Computed values

With r2SCAN with HSE06 band edges, we obtain for a Bi-site vacancy in Ag1 Bi4 F13 (I-4, #82) (remark: further charges may be stable) a transition level above valence band (-2/-3) of 1.85 eV and a transition level below conduction band (-2/-3) of 3.82 eV. Calculations on a complex of Mg on the Hf site and La on the Zr site in hafnium zirconate (Pc, #7) (ordered alloy phase) with PBE0 (remark: the host may rearrange around La_Zr–Mg_Hf(0); the host may rearrange around La_Zr–Mg_Hf(-1)) yield a transition level above valence band (0/-1) of 1.45 eV. Calculations on a complex of S on the C site and P on the C site in 4H-carborundum (P6₃mc, #186) with DFT-r2SCAN (remark: at or just beyond a band edge in HSE06) yield a transition level above valence band (0/-1) of 2.79 eV. Calculations on Cl at an interstitial site in monoclinic zirconium(IV) oxide with DD-RSH-CAM (remark: further charges may be stable) yield a transition level above valence band (+3/+1) of 1.97 eV, a transition level below conduction band (+3/+1) of 4.30 eV, a transition level above valence band (+1/0) of 2.54 eV, a transition level below conduction band (+1/0) of 3.74 eV, a transition level above valence band (0/-1) of 2.74 eV and a transition level below conduction band (0/-1) of 3.53 eV. Calculations on a complex of Sn on the Hf site and Ca on the Hf site in monoclinic hafnium(IV) oxide (P2₁/c, #14) with DFT-HSE06 (remark: the host may rearrange around Ca_Hf–Sn_Hf(0)) yield a transition level above valence band (0/-2) of 1.32 eV and a transition level below conduction band (0/-2) of 4.36 eV. Calculations on Y on the Ba site in Ba2 Sn1 (Pnma, #62) (Wyck. 4c, x/a = 0.15, y/b = 0.25, z/c = 0.58) with r2SCAN with HSE06 band edges (remark: further charges may be stable) yield a transition level above valence band (+1/0) of 0.36 eV and a transition level below conduction band (+1/0) of 0.01 eV. Calculations on a Mo-site vacancy in tetragonal strontium magnesium molybdenum oxide with DD-RSH-CAM (remark: further charges may be stable) yield a transition level above valence band (+4/+3) of 1.67 eV, a transition level below conduction band (+4/+3) of 2.96 eV, a transition level above valence band (+3/+2) of 1.75 eV, a transition level below conduction band (+3/+2) of 2.88 eV, a transition level above valence band (+2/-2) of 2.92 eV and a transition level below conduction band (+2/-2) of 1.72 eV. Calculations on a Cu-site vacancy in Cu1 P1 Se5 Ti1 (P-1, #2) (2i site at (0.04, 0.35, 0.37)) with r2SCAN+rVV10 with HSE06 band edges (remark: further charges may be stable) yield a transition level above valence band (0/-1) of 0.31 eV and a transition level below conduction band (0/-1) of 0.62 eV.